Computed values

| Crystal | Symmetry | Theory | Remark | Result |
|---|---|---|---|---|
| ordered Ge<sub>0.2</sub>Si<sub>0.8</sub>C | Imm2, #44 | r²SCAN | - | density 3.827 g/cm³; mean distance to the nearest neighbour 1.889 Å; lattice constant a 3.109 Å; lattice constant b 15.55 Å; lattice constant c 4.396 Å; mean distance from the Ge site to its 4 nearest neighbours 1.964 Å |
| CdAlBiTe | R3m, #160 | PBEsol | - | formation energy -0.14 eV/atom |
| CuHg<sub>2</sub>GaS<sub>4</sub> | I-4, #82 | PBEsol+D3(BJ) | doubtful: it includes the strain energy of another functional's geometry | formation energy -0.46 eV/atom |
| YSbO<sub>2</sub>S | P3m1, #156 | r²SCAN | - | volume 16.9 Å³/atom |